compound	space group	system	method	result
Ta2CrIr	P4/mmm	-3.6% biaxial strain in the (001) plane	DFT (r2SCAN)	lowest optical phonon frequency at Γ (imaginary shown as negative) 109.1 cm^-1
Ag1 Cd1 Ga1 Se3	Cm, no. 8	-	DFT (r2SCAN)	lowest optical phonon frequency at Γ (imaginary shown as negative) 27.39 cm^-1
Cd1 In2 N4 Si1	I$\bar{4}$2m, no. 121	15 GPa	MACE-MPA-0 (machine-learned potential)	lowest optical phonon frequency at Γ (imaginary shown as negative) 94.71 cm^-1
As1 Br6 Li2 Na1	R$\bar{3}$, no. 148	-	r²SCAN+D3(BJ)-ATM	lowest optical phonon frequency at Γ (imaginary shown as negative) 63.58 cm^-1; ⟨ε$_{∞}$⟩ 3.920; mean long-wavelength refractive index 1.980; birefringence (n$_{e}$ − n$_{o}$) -0.185
Sr3BrCl5	Amm2	-	DFT-PBEsol	lowest optical phonon frequency at Γ (imaginary shown as negative) 43.82 cm^-1; ⟨ε$_{∞}$⟩ 3.358; mean long-wavelength refractive index 1.833
Bi3SbSe2Te4	R3m	-	rVV10	lowest optical phonon frequency at Γ (imaginary shown as negative) 18.59 cm^-1
As4 Li6 Lu1 Y1	C2/m, no. 12	+1% biaxial strain parallel to (100)	DFT (r2SCAN)	lowest optical phonon frequency at Γ (imaginary shown as negative) 81.86 cm^-1
Zr4PdAg	Cmmm	-	DFT (r2SCAN)	lowest optical phonon frequency at Γ (imaginary shown as negative) 23.57 cm^-1